First-principles data

DFT (PBEsol) gives tetragonal Na2CdSnO4 [I-4] a total (electronic + ionic) dielectric constant of 7.1.
r2SCAN meta-GGA predicts that Mg2HfO4 [C2/m] (-1.5% biaxial strain in the (100) plane) has a total (electronic + ionic) dielectric constant of 12.3.
r2SCAN meta-GGA gives MgTe [F-43m] (+1% uniaxial strain along [001]) a total (electronic + ionic) dielectric constant of 7.3. Experiment gives unstrained MgTe (β, wurtzite, P63mc) a static permittivity of 6.1.
DFT (PBEsol) gives monoclinic CsBeAs [C2/m] a total (electronic + ionic) dielectric constant of 10.5.
DFT (PBEsol) gives BeZn4Se5 [I-4] a total (electronic + ionic) dielectric constant of 9.8.
DFT (PBEsol) predicts that tetragonal K2NaLiTe2 [P-4m2] has a total (electronic + ionic) dielectric constant of 9.3.
DFT (PBEsol) gives rhombohedral Sr2SbCl [R-3m] (constrained to the Sr2AsCl lattice) (remark: doubtful) a total (electronic + ionic) dielectric constant of 16.6.
DFT (PBEsol) predicts that Li2BeSiTe4 [I-4] has a total (electronic + ionic) dielectric constant of 9.0.